Computed values

DFT (PBEsol) predicts that YScSb (I4/mmm) has a lowest zone-center optical phonon frequency (negative if imaginary) of 82.91 1/cm.

MACE-MPA-0 (machine-learned potential) predicts that MnIr3Pd (Imm2) (remark: not the ground state) has a lowest zone-center optical phonon frequency (negative if imaginary) of 80.08 1/cm.

rVV10 predicts that CCl₃F₃Si (C2/m) has a lowest zone-center optical phonon frequency (negative if imaginary) of 21.86 1/cm.

HSE06 hybrid DFT gives WNi₃ (Pm3̄n) a lowest zone-center optical phonon frequency (negative if imaginary) of 112.5 1/cm.

HSE06 hybrid DFT predicts that MgYRh₂Sn₂ (P3̄m1) has a lowest zone-center optical phonon frequency (negative if imaginary) of 91.48 1/cm.

HSE06+D3(BJ) gives Zr₂NbSnS₈ (P2/m) a lowest zone-center optical phonon frequency (negative if imaginary) of 50.23 1/cm.

DFT (PBEsol) predicts that LuAu₂ (P6/mmm) has a lowest zone-center optical phonon frequency (negative if imaginary) of 49.97 1/cm.

DFT (PBEsol) predicts that SrGa₂As₂ (P6₃/mmc) has a lowest zone-center optical phonon frequency (negative if imaginary) of 42.83 1/cm.